Computed values

the crystalline NbWC$_2$–a-HfSiO$_4$ interface was studied in r2SCAN with HSE06 band edges (remark: a learned potential made the glass; doubtful), where its Schottky barrier height for holes equals 4.149 eV. the crystalline Hf$_3$Ta–a-HfO$_2$ interface, interfacial oxygen 4.5 nm⁻² was studied in r2SCAN with HSE06 band edges (remark: a learned potential made the glass; doubtful), where its Schottky barrier height for holes equals 4.313 eV. the Ta$_3$Ag–a-Al$_2$O$_3$ interface was studied in r2SCAN with HSE06 band edges (remark: a learned potential made the glass; doubtful), where its Schottky barrier height for holes equals 4.497 eV. Within r2SCAN with HSE06 band edges, the crystalline Rh$_3$Mo–a-Al$_2$O$_3$ interface, interfacial oxygen 2 nm⁻² (remark: a learned potential made the glass; doubtful) is found to have a Schottky barrier height for holes of 3.41 eV. Within r2SCAN with HSE06 band edges, largely disordered Sc3Cd on amorphous ZrO2 with 2 O/nm² between them (remark: a learned potential made the glass; doubtful) is found to have a Schottky barrier height for holes of 4.369 eV. Ag3Y on amorphous ZrO2 was studied in r2SCAN with HSE06 band edges (remark: a learned potential made the glass; doubtful), where its Schottky barrier height for holes equals 4.286 eV. 4H-SiC with an a-Zr$_{0.9}$Mg$_{0.1}$O$_{1.9}$ overlayer was studied in r2SCAN with hybrid band edges (remark: a learned potential made the glass), where its hole injection barrier equals 2.031 eV. Within r2SCAN with hybrid band edges, GaN with an a-B$_{0.9}$La$_{0.1}$O$_{1.5}$ overlayer (remark: a learned potential made the glass) is found to have a hole injection barrier of 1.627 eV. Mo3Sr on amorphous HfO2 was studied in r2SCAN with HSE06 band edges (remark: a learned potential made the glass; doubtful), where its Schottky barrier height for holes equals 4.628 eV. Within r2SCAN with HSE06 band edges, crystalline HfZrC2 on amorphous Al2O3 with 7 O/nm² between them (remark: a learned potential made the glass; doubtful) is found to have a Schottky barrier height for holes of 4.298 eV. Within r2SCAN with HSE06 band edges, the SnTi–a-Al$_2$O$_3$ interface (remark: a learned potential made the glass; doubtful) is found to have a Schottky barrier height for holes of 4.267 eV. the Cu$_3$Si–a-HfO$_2$ interface was studied in r2SCAN with HSE06 band edges (remark: a learned potential made the glass; doubtful), where its Schottky barrier height for holes equals 3.809 eV. Within r2SCAN with HSE06 band edges, Si(100) with an epitaxial BaO overlayer, with 6 added O atoms (remark: this method failed its lab check) is found to have a hole injection barrier of 1.24 eV and an E$_c$(BaO) − E$_v$(Si) of 1.90 eV. Within r2SCAN with HSE06 band edges, the MgRu–a-ZrO$_2$ interface (remark: a learned potential made the glass; doubtful) is found to have a Schottky barrier height for holes of 4.254 eV. the Co$_3$Tc–a-SiO$_2$ interface was studied in r2SCAN with HSE06 band edges (remark: a learned potential made the glass; doubtful), where its Schottky barrier height for holes equals 5.015 eV. Within r2SCAN with hybrid band edges, GaN with an a-Nb$_{0.6}$Sc$_{0.4}$O$_{2.1}$ overlayer (remark: a learned potential made the glass) is found to have a hole injection barrier of 1.044 eV. the Co$_3$Mn–a-ZrO$_2$ interface was studied in r2SCAN with HSE06 band edges (remark: a learned potential made the glass; doubtful), where its Schottky barrier height for holes equals 3.566 eV. amorphous Al0.7La0.3O1.5 on GaN was studied in r2SCAN with hybrid band edges (remark: a learned potential made the glass), where its hole injection barrier equals 0.891 eV. Within r2SCAN with HSE06 band edges, the Ba–a-ZrO$_2$ interface (remark: a learned potential made the glass; doubtful) is found to have a Schottky barrier height for holes of 4.32 eV. the crystalline Nb$_3$MoN$_4$–a-HfO$_2$ interface, interfacial oxygen 4.5 nm⁻² was studied in r2SCAN with HSE06 band edges (remark: a learned potential made the glass; doubtful), where its Schottky barrier height for holes equals 2.957 eV. the crystalline RuTi–a-HfSiO$_4$ interface was studied in r2SCAN with HSE06 band edges (remark: a learned potential made the glass; doubtful), where its Schottky barrier height for holes equals 4.53 eV. the crystalline Ti$_3$Os–a-HfO$_2$ interface, interfacial oxygen 7 nm⁻² was studied in r2SCAN with HSE06 band edges (remark: a learned potential made the glass; doubtful), where its Schottky barrier height for holes equals 4.06 eV. PtSn on amorphous SiO2 was studied in r2SCAN with HSE06 band edges (remark: a learned potential made the glass; doubtful), where its Schottky barrier height for holes equals 4.763 eV. the crystalline Nb$_3$Re–a-HfO$_2$ interface was studied in r2SCAN with HSE06 band edges (remark: a learned potential made the glass; doubtful), where its Schottky barrier height for holes equals 4.122 eV. GaN with an a-Ba$_{0.6}$Sc$_{0.4}$O$_{1.2}$ overlayer was studied in r2SCAN with hybrid band edges (remark: a learned potential made the glass), where its hole injection barrier equals 0.196 eV. Immm V3B4(001) on R3c BiAlO3(11-20) was studied in r2SCAN+rVV10 with HSE06 band edges (remark: this method failed a lab check: a barrier's change between two metals on one substrate), where its Schottky barrier height for holes equals 2.74 eV. the largely disordered AlPd–a-HfO$_2$ interface, interfacial oxygen 7 nm⁻² was studied in r2SCAN with HSE06 band edges (remark: a learned potential made the glass; doubtful), where its Schottky barrier height for holes equals 3.803 eV. the largely disordered AuTi–a-HfSiO$_4$ interface, interfacial oxygen 7 nm⁻² was studied in r2SCAN with HSE06 band edges (remark: a learned potential made the glass; doubtful), where its Schottky barrier height for holes equals 4.167 eV. Within r2SCAN with hybrid band edges, amorphous La0.9Al0.1O1.5 on GaN (remark: a learned potential made the glass) is found to have a hole injection barrier of 0.322 eV. the crystalline Ir$_3$Hf–a-Al$_2$O$_3$ interface was studied in r2SCAN with HSE06 band edges (remark: a learned potential made the glass; doubtful), where its Schottky barrier height for holes equals 3.835 eV. Within r2SCAN with hybrid band edges, GaN with an a-Si$_{0.7}$Al$_{0.3}$O$_{1.85}$ overlayer (remark: a learned potential made the glass) is found to have a hole injection barrier of 1.79 eV. Within r2SCAN with HSE06 band edges, the TaSi–a-Al$_2$O$_3$ interface (remark: a learned potential made the glass; doubtful) is found to have a Schottky barrier height for holes of 4.282 eV.